Computed values

At the transition-state theory on optB88-vdW//r2SCAN+rVV10 level, the reaction [C6H6N]* + Mo(NtBu)2(NMe2)2 → NMe2* + [C6H6N]Mo(NtBu)2(NMe2) (Mo(NtBu)2(NMe2)2 = bis(tert-butylimido)bis(dimethylamido)molybdenum) at a full inhibitor layer of aniline (bound by aniline + OH* → C6H6N* + H2O; 4.5 per nm²) on amorphous Al$_{2}$O$_{3}$ surface bearing 7.2 OH groups per nm² (1.11 nm² slab cell, gas phase at 10 Pa) (remark: not checked against measurements; a higher saddle may lie on the way; a surface atom is drawn up, over an unknown barrier; an inhibitor lifts off the surface, over an unknown barrier; crowded by its periodic images; from a constrained structure, not a true saddle; includes a rearrangement of the surface; one patch of a glass that a learned potential made; the slab has a lower form; the top may be a constrained point on the way into the layer; with estimated vibrations) shows a log10 of the net rate per site in s⁻¹, ignoring competing reactions (150 °C) of -37.5, a log10 of the net rate per site in s⁻¹, ignoring competing reactions (250 °C) of -29.9 and a log10 of the net rate per site in s⁻¹, ignoring competing reactions (350 °C) of -24.7.
At the transition-state theory on rev-vdW-DF2//r2SCAN+rVV10 level, the reaction O-H* + MoO2Cl2 → O-MoO2Cl* + HCl at a full inhibitor layer of butyl(dimethylamino)dimethylsilane (bound by SiMe2(nBu)(NMe2) + H* → SiC6H15* + C2H7N; 2.1 per nm²) on amorphous SiO2 with 4.1 OH per nm² (1.45 nm² cell, gas at 10 Pa) (remark: not checked against measurements; one patch of a glass that a learned potential made; the slab has a lower form; with estimated vibrations) shows a log10 of the net rate per site in s⁻¹, ignoring competing reactions (250 °C) of -5.5, a log10 of the net rate per site in s⁻¹, ignoring competing reactions (400 °C) of -4.3 and a log10 of the net rate per site in s⁻¹, ignoring competing reactions (550 °C) of -3.5.
At the transition-state theory on rev-vdW-DF2//r2SCAN+rVV10 level, the reaction [C4H7O]* + Ru(chd)(CO)3 → [C4H7O]Ru(chd)(CO)2* + CO (Ru(chd)(CO)3 = tricarbonyl(1,3-cyclohexadiene)ruthenium) at a full inhibitor layer of butanal (bound by butanal → C4H7O* + ½ H2; 3.8 per nm²), less one molecule per cell, on clean (0001) facet of Ru (1.57 nm² slab cell, gas phase at 10 Pa) (remark: not checked against measurements; a spectator ligand has slipped on or left its metal; from a constrained structure, not a true saddle; the top may be a constrained point on the way into the layer; with estimated vibrations) shows a log10 of the net rate per site in s⁻¹, ignoring competing reactions (150 °C) of -6.8, a log10 of the net rate per site in s⁻¹, ignoring competing reactions (250 °C) of -5.9 and a log10 of the net rate per site in s⁻¹, ignoring competing reactions (350 °C) of -5.3.
According to transition-state theory on r2SCAN+rVV10, the reaction [C6H6N]* + MoOF4 → F* + [C6H6N]MoOF3* at a full inhibitor layer of aniline (bound by aniline → C6H6N* + ½ H2; 4.5 per nm²) on bare (100) face of TiN (1.78 nm² slab cell, gas phase at 10 Pa) (remark: not checked against measurements; from a constrained structure, not a true saddle; in the adsorbed product the ligand only bridges to the surface; other bonds change too; the adsorbed precursor is ionized, so this holds only at about one per cell; the top may be a constrained point on the way into the layer; with estimated vibrations) has a log10 of the net rate per site in s⁻¹, ignoring competing reactions (250 °C) of -6.4, a log10 of the net rate per site in s⁻¹, ignoring competing reactions (400 °C) of -5.0 and a log10 of the net rate per site in s⁻¹, ignoring competing reactions (550 °C) of -4.0.
According to transition-state theory on r2SCAN+rVV10, the reaction Mo(CO)6 → Mo(CO)5* + CO* at a full inhibitor layer of 2,2,6,6-tetramethyl-3,5-heptanedione (enol) (bound by Hthd → C11H19O2* + ½ H2; 1.3 per nm²), less one molecule per cell, on clean (110) facet of W (1.48 nm² slab cell, gas phase at 10 Pa) (remark: not checked against measurements; an upper limit; with estimated vibrations) has a log10 of the net rate per site in s⁻¹, ignoring competing reactions (150 °C) of 4.2, a log10 of the net rate per site in s⁻¹, ignoring competing reactions (250 °C) of 4.2 and a log10 of the net rate per site in s⁻¹, ignoring competing reactions (350 °C) of 4.1.
According to transition-state theory on r2SCAN+rVV10, the reaction O-H* + HfCpCl3 → O-HfCl3* + CpH (HfCpCl3 = trichloro(cyclopentadienyl)hafnium) at a full inhibitor layer of (dimethylamino)trimethylsilane (bound by SiMe3(NMe2) + H* → SiC3H9* + C2H7N; 2.5 per nm²), less one molecule per cell, on amorphous HfO2 with 6.7 OH per nm² (1.19 nm² cell, gas at 10 Pa) (remark: not checked against measurements; one patch of a glass that a learned potential made; with estimated vibrations) has a log10 of the net rate per site in s⁻¹, ignoring competing reactions (150 °C) of -1.8, a log10 of the net rate per site in s⁻¹, ignoring competing reactions (250 °C) of -1.9 and a log10 of the net rate per site in s⁻¹, ignoring competing reactions (350 °C) of -2.0.
At the transition-state theory on HSE06-D3(BJ)//r2SCAN+rVV10 level, the reaction [C4H7O2]* + Hf(NMe2)4 → NMe2* + [C4H7O2]Hf(NMe2)3 (Hf(NMe2)4 = tetrakis(dimethylamido)hafnium) at a full inhibitor layer of butanoic acid (bound by nPrCOOH + NH2* → C4H7O2* + NH3; 4.3 per nm²), less one molecule per cell, on amorphous Si3N4 with 4.3 NH2 and 4.3 NH per nm² (1.16 nm² cell, gas at 10 Pa) (remark: not checked against measurements; a higher saddle may lie on the way; its edge-sharing tetrahedra may be unusually reactive; one patch of a glass that a learned potential made; the slab has a lower form; with estimated vibrations) shows a log10 of the net rate per site in s⁻¹, ignoring competing reactions (150 °C) of -35.8, a log10 of the net rate per site in s⁻¹, ignoring competing reactions (250 °C) of -30.3 and a log10 of the net rate per site in s⁻¹, ignoring competing reactions (350 °C) of -26.5.
According to transition-state theory on optB88-vdW//r2SCAN+rVV10, the reaction MoO2(acac)2 → MoO(acac)2* + O* (MoO2(acac)2 = bis(acetylacetonato)dioxomolybdenum) at a full inhibitor layer of bis(dimethylamino)dimethylsilane (bound by SiMe2(NMe2)2 → SiC6H17N2* + ½ H2; 2.0 per nm²) on bare Mo(110) (1.54 nm² cell, gas at 10 Pa) (remark: not checked against measurements; from a constrained structure, not a true saddle; the adsorbed precursor is ionized, so this holds only at about one per cell; the inhibitors move aside, over an unknown barrier; the product can fall back, so it assumes a further step that takes 1 s; the rate leaves out the wait in a deeper state, so may be far too fast; the top may be a constrained point on the way into the layer; with estimated vibrations) has a log10 of the net rate per site in s⁻¹, ignoring competing reactions (150 °C) of -5.0, a log10 of the net rate per site in s⁻¹, ignoring competing reactions (250 °C) of -6.7 and a log10 of the net rate per site in s⁻¹, ignoring competing reactions (350 °C) of -8.5.